Calculated properties

compound & symmetry & case & functional & remark & result \\
\hline
SrAg$_2$Si$_2$ & I4/mmm & - & TASK & not checked against measurements & ballistic-limit conductance per cross-sectional area, current crossing the (001) plane 0.544 ×10¹⁵ S/m²; ballistic-limit conductance per cross-sectional area, current crossing the (100) plane 0.452 ×10¹⁵ S/m²; ballistic-limit conductance per cross-sectional area, current crossing the (110) plane 0.450 ×10¹⁵ S/m²; ballistic-limit conductance per cross-sectional area, current crossing the (101) plane 0.468 ×10¹⁵ S/m²; ballistic-limit conductance per cross-sectional area, current crossing the (111) plane 0.455 ×10¹⁵ S/m²; direction-averaged specific Sharvin conductance 0.487 ×10¹⁵ S/m² \\
NaTl-type LiZn & - & - & RPBE & not checked against measurements & ballistic-limit conductance per cross-sectional area, current crossing the (001) plane 0.840 ×10¹⁵ S/m²; ballistic-limit conductance per cross-sectional area, current crossing the (110) plane 0.817 ×10¹⁵ S/m²; ballistic-limit conductance per cross-sectional area, current crossing the (111) plane 0.844 ×10¹⁵ S/m²; direction-averaged specific Sharvin conductance 0.833 ×10¹⁵ S/m² \\
Ba$_5$Pb$_3$ & I4/mcm & r2SCAN structure & r²SCAN & the structure isn't fully relaxed; its Fermi surface is small, so slight doping could change this greatly & ballistic-limit conductance per cross-sectional area, current crossing the (001) plane 0.0262 ×10¹⁵ S/m²; ballistic-limit conductance per cross-sectional area, current crossing the (100) plane 0.0506 ×10¹⁵ S/m²; ballistic-limit conductance per cross-sectional area, current crossing the (110) plane 0.0524 ×10¹⁵ S/m²; ballistic-limit conductance per cross-sectional area, current crossing the (101) plane 0.0485 ×10¹⁵ S/m²; ballistic-limit conductance per cross-sectional area, current crossing the (111) plane 0.0508 ×10¹⁵ S/m² \\
LiAg$_2$Al & Fm$\bar{3}$m & - & r²SCAN & not checked against measurements & ballistic-limit conductance per cross-sectional area, current crossing the (001) plane 0.853 ×10¹⁵ S/m²; ballistic-limit conductance per cross-sectional area, current crossing the (110) plane 0.842 ×10¹⁵ S/m²; ballistic-limit conductance per cross-sectional area, current crossing the (111) plane 0.870 ×10¹⁵ S/m²; direction-averaged specific Sharvin conductance 0.855 ×10¹⁵ S/m² \\
AlB2-type ZrB2 & P6/mmm & r2SCAN structure & GGA-PBEsol & - & ballistic-limit conductance per cross-sectional area, current crossing the (0001) plane 0.301 ×10¹⁵ S/m²; ballistic-limit conductance per cross-sectional area, current crossing the (10$\bar{1}$0) plane 0.326 ×10¹⁵ S/m²; ballistic-limit conductance per cross-sectional area, current crossing the (11$\bar{2}$0) plane 0.328 ×10¹⁵ S/m²; ballistic-limit conductance per cross-sectional area, current crossing the (10$\bar{1}$1) plane 0.324 ×10¹⁵ S/m² \\
LuNiGe & Pnma & r2SCAN structure, axes b < a < c & GGA-PBEsol & - & ballistic-limit conductance per cross-sectional area, current crossing the (111) plane 0.526 ×10¹⁵ S/m² \\
Y$_4$PtGa$_{12}$ & Im$\bar{3}$m & r2SCAN structure & GGA-PBEsol & - & ballistic-limit conductance per cross-sectional area, current crossing the (001) plane 0.280 ×10¹⁵ S/m²; ballistic-limit conductance per cross-sectional area, current crossing the (110) plane 0.277 ×10¹⁵ S/m²; ballistic-limit conductance per cross-sectional area, current crossing the (111) plane 0.281 ×10¹⁵ S/m² \\
CaZn$_2$ & P6$_3$/mmc & r2SCAN structure & r²SCAN & - & ballistic-limit conductance per cross-sectional area, current crossing the (0001) plane 0.469 ×10¹⁵ S/m²; ballistic-limit conductance per cross-sectional area, current crossing the (10$\bar{1}$0) plane 0.467 ×10¹⁵ S/m²; ballistic-limit conductance per cross-sectional area, current crossing the (11$\bar{2}$0) plane 0.492 ×10¹⁵ S/m²; ballistic-limit conductance per cross-sectional area, current crossing the (10$\bar{1}$1) plane 0.505 ×10¹⁵ S/m² \\
Y2Cu2In & P4/mbm & r2SCAN structure & r²SCAN & - & ballistic-limit conductance per cross-sectional area, current crossing the (001) plane 0.652 ×10¹⁵ S/m²; ballistic-limit conductance per cross-sectional area, current crossing the (100) plane 0.458 ×10¹⁵ S/m²; ballistic-limit conductance per cross-sectional area, current crossing the (110) plane 0.438 ×10¹⁵ S/m²; ballistic-limit conductance per cross-sectional area, current crossing the (101) plane 0.665 ×10¹⁵ S/m²; ballistic-limit conductance per cross-sectional area, current crossing the (111) plane 0.651 ×10¹⁵ S/m² \\
LiPdIn$_2$ & Fm$\bar{3}$m & r2SCAN structure & GGA-PBEsol & - & ballistic-limit conductance per cross-sectional area, current crossing the (001) plane 0.601 ×10¹⁵ S/m²; ballistic-limit conductance per cross-sectional area, current crossing the (110) plane 0.617 ×10¹⁵ S/m²; ballistic-limit conductance per cross-sectional area, current crossing the (111) plane 0.640 ×10¹⁵ S/m² \\
B2 NiBe & - & - & GGA-PBEsol & not checked against measurements; the lattice has imaginary phonons at 295 K in one or more functionals & ballistic-limit conductance per cross-sectional area, current crossing the (001) plane 1.05 ×10¹⁵ S/m²; ballistic-limit conductance per cross-sectional area, current crossing the (110) plane 1.03 ×10¹⁵ S/m²; ballistic-limit conductance per cross-sectional area, current crossing the (111) plane 1.07 ×10¹⁵ S/m²; direction-averaged specific Sharvin conductance 1.05 ×10¹⁵ S/m² \\
LaNi$_2$In & Pmma & r2SCAN structure, axes b < a < c & LAK & - & ballistic-limit conductance per cross-sectional area, current crossing the (001) plane 0.371 ×10¹⁵ S/m²; ballistic-limit conductance per cross-sectional area, current crossing the (100) plane 0.462 ×10¹⁵ S/m²; ballistic-limit conductance per cross-sectional area, current crossing the (010) plane 0.451 ×10¹⁵ S/m²; ballistic-limit conductance per cross-sectional area, current crossing the (110) plane 0.459 ×10¹⁵ S/m²; ballistic-limit conductance per cross-sectional area, current crossing the (101) plane 0.415 ×10¹⁵ S/m²; ballistic-limit conductance per cross-sectional area, current crossing the (011) plane 0.457 ×10¹⁵ S/m² \\